Computed values

Crystal	System	Method	Remark	Result
indium zinc oxide (amorphous, 5 In per 1 Zn)	11 non-hydroxyl O atoms (those within 4 Å of the defect) at interstitial H (charge +1; as a hydroxyl; nearest metals Zn at 2.3 Å, Zn at 2.3 Å, In at 2.5 Å, In at 2.6 Å and In at 2.7 Å)	r2SCAN	not checked against measurements; a learned potential made the glass; without the cell's charged background, about 0.2 eV higher per unit of positive charge	mean initial-state O 1s binding-energy shift (relative to the same atoms without the defect) 0.12 eV
amorphous Al2O3 sandwiched between TaN(001) electrodes	model's 15 O atoms bonded to three Al and one Ta in the amorphous Al2O3 in a stack	PBEsol on r²SCAN geometries	atoms' shifts narrowly missed their lab check; one small model of the interface; the stack has a lower, rebuilt form; the shift's zero is unsure by a few tenths of an eV	mean initial-state O 1s binding-energy shift (relative to the mean line 3 to 5.5 Å from the metal in the amorphous Al2O3) 0.31 eV; lowest initial-state O 1s binding-energy shift (relative to the mean line 3 to 5.5 Å from the metal in the amorphous Al2O3) -0.08 eV; highest initial-state O 1s binding-energy shift (relative to the mean line 3 to 5.5 Å from the metal in the amorphous Al2O3) 0.62 eV
a-InGaZnO (In:Ga:Zn = 2:1:2)	12 O atoms (those within 4 Å of the defect) at an O vacancy (charge 0; the missing O was bonded to 3 In and 1 Zn; nearest metals In at 1.7 Å, Zn at 1.8 Å, In at 2.1 Å, In at 2.6 Å and Zn at 3.5 Å)	r2SCAN	not checked against measurements; a learned potential made the glass	mean initial-state O 1s binding-energy shift (relative to the same atoms without the defect) 0.17 eV
a-InGaZnO (In:Ga:Zn = 1:3:2)	13 non-hydroxyl O atoms (those within 4 Å of the defect) at interstitial H (charge +1; as a hydroxyl; nearest metals Ga at 2.4 Å, Zn at 2.6 Å, In at 3.0 Å, Ga at 3.1 Å and Zn at 3.3 Å)	r2SCAN	not checked against measurements; a learned potential made the glass; without the cell's charged background, about 0.2 eV higher per unit of positive charge	mean initial-state O 1s binding-energy shift (relative to the same atoms without the defect) 0.11 eV
indium zinc oxide (amorphous, 1 In per 3 Zn)	16 O atoms (those within 4 Å of the defect) at an O vacancy holding one H (charge -1; as H on metal; the missing O was bonded to 3 In and 1 Zn; nearest metals Zn at 1.8 Å, In at 1.9 Å, Zn at 2.0 Å, In at 2.8 Å and In at 3.7 Å)	r2SCAN	not checked against measurements; a learned potential made the glass; it may ionize in a larger cell; metals trap two of the electrons, and in HSE06 such forms are almost never as stable as charge +1; includes a lasting rearrangement of the glass; without the cell's charged background, about 0.2 eV higher per unit of positive charge	mean initial-state O 1s binding-energy shift (relative to the same atoms without the defect) -0.10 eV
amorphous In-Ga-Zn oxide (In:Ga:Zn = 2:1:3)	12 non-hydroxyl O atoms (those within 4 Å of the defect) at interstitial H (charge +1; as a hydroxyl; nearest metals In at 2.5 Å, In at 2.7 Å, In at 2.8 Å, Zn at 2.9 Å and Zn at 3.1 Å)	r2SCAN	not checked against measurements; a learned potential made the glass; without the cell's charged background, about 0.2 eV higher per unit of positive charge	mean initial-state O 1s binding-energy shift (relative to the same atoms without the defect) 0.06 eV
amorphous In-Ga-Zn oxide (In:Ga:Zn = 3:2:1)	13 non-hydroxyl O atoms (those within 4 Å of the defect) at interstitial H (charge -1; as a hydroxyl; nearest metals Ga at 2.5 Å, In at 2.6 Å, Zn at 2.6 Å, Zn at 3.0 Å and In at 3.1 Å)	r2SCAN	not checked against measurements; a learned potential made the glass; it may ionize in a larger cell; metals trap two of the electrons, and in HSE06 such forms are almost never as stable as charge +1; includes a lasting rearrangement of the glass; without the cell's charged background, about 0.2 eV higher per unit of positive charge	mean initial-state O 1s binding-energy shift (relative to the same atoms without the defect) 0.00 eV
gallium zinc oxide (amorphous, 1 Ga per 5 Zn)	18 O atoms (those within 4 Å of the defect) at an O vacancy with one H 2.3 Å away (charge -1; as H on metal; the missing O was bonded to 2 Ga and 1 Zn; the metals nearest to the vacant site are Ga at 1.6 Å, Ga at 1.8 Å, Zn at 2.5 Å, Zn at 2.9 Å and Zn at 3.3 Å)	r2SCAN	not checked against measurements; a learned potential made the glass; metals trap two of the electrons, and in HSE06 such forms are almost never as stable as charge +1; without the cell's charged background, about 0.2 eV higher per unit of positive charge	mean initial-state O 1s binding-energy shift (relative to the same atoms without the defect) -0.10 eV